First-principles data

Formula	Symmetry	System	Method	⟨d$_{NN}$⟩ [Å]	Distance between the top and bottom atomic planes of the slab [Å]	Minimum atomic pair distance r$_{min}$ [Å]
Zn$_4$Sc$_2$YMg(10$\bar{1}$0) surface	R$\bar{3}$m	thickness t = 5.4 Å	DFT-r2SCAN	2.755	4.836	2.610
CuIr$_2$Sc$_3$(100) surface	Cmmm	thickness t = 6.8 Å	DFT-r2SCAN	2.696	4.947	2.657
Ga$_3$AuLa$_3$Ge$_2$(10$\bar{1}$0) surface	P$\bar{6}$2m	thickness t = 12.6 Å	DFT-r2SCAN	2.779	11.64	2.579
CoTiGe(10$\bar{1}$0) surface	P6$_3$mc	thickness t = 10.3 Å	DFT-r2SCAN	2.390	9.235	2.332